First-principles data

ordered ZnSe0.25S0.75 (P-43m), substitutional vanadium on the Zn site, alloy with an ordered atomic arrangement by HSE06 hybrid DFT => distance between V and its nearest neighbor S in the +1 charge state 2.32 angstrom, distance of the V atom from the lattice site, charge +1 0.03 angstrom, distance between V and its nearest neighbor S in the 0 charge state 2.40 angstrom, distance of the V atom from the lattice site, charge 0 0.17 angstrom